ordered ScSb0.25As0.75 [Pm-3m]
functional: PBEsol
mass density: 5.180 g/cm³
average nearest-neighbor distance ⟨dNN⟩: 2.763 Å
a-axis lattice constant: 5.526 Å
Sb–neighbour distance averaged over the 6 closest atoms: 2.763 Å
As–neighbour distance averaged over the 6 closest atoms: 2.763 Å

KTe [P63/mmc]
functional: HSE06
lowest zone-centre optic mode frequency (negative when imaginary): 29.69 1/cm